Computed values

r2SCAN+rVV10 gives a freestanding sheet of NbW2S6 (niobium tungsten sulfide) [Cm] (2-layer-thick film) a workfunction of 6.0 eV.
PBEsol predicts that a Si_As center (6-fold site) in a sheet of As2Te3 (diarsenic tritelluride) (1 in every 12 substituted) has a workfunction of 4.5 eV.
PBE predicts that the (010) surface plane of NbTiGe2 (niobium titanium germanide) [Cmmm] (film thickness 4.8 Å) has a workfunction of 3.8 eV.
r2SCAN predicts that a freestanding sheet of alpha-argentic fluoride (2-layer-thick film) has a workfunction of 7.0 eV.
AM05 predicts that the (10-10) surface plane of NiCuSb2 (nickel copper antimonide) [P-3m1] (film thickness 3.5 Å) has a workfunction of 4.6 eV.
LDA gives a sheet of HfTaS2Te2 [P2/m] (2 layers) a workfunction of 4.9 eV.
r2SCAN predicts that the (100) surface of Cu3SbSe4 [I-42m] (8.4 Å film) has a workfunction of 5.1 eV.
LDA gives 4H hexagonal metallic silver(0001) surface (film thickness 11.7 Å) a workfunction of 4.9 eV. In experiments on Ag (Fm-3m), the work function is 4.74 eV.
PBE gives a (11-20) film of Sc2Al (about 7 Å thick, with Zr for the outermost Sc) a workfunction of 4.0 eV.
PBEsol gives the (010) surface plane of PbCrO4 (lead(II) chromate) [Cmmm] (film thickness 13.4 Å) a workfunction of 5.9 eV.
PBE predicts that the (110) surface plane of Tl-In compound TlIn [Imma] (film thickness 5.6 Å) has a workfunction of 3.9 eV.
PBE predicts that a film, in (0001) orientation, of Ir-Ni compound Ir2Ni (thickness ≈ 13 Å, indexed as {111} in the underlying cubic cell, Pd substituted for the outermost Ir) has a workfunction of 5.1 eV.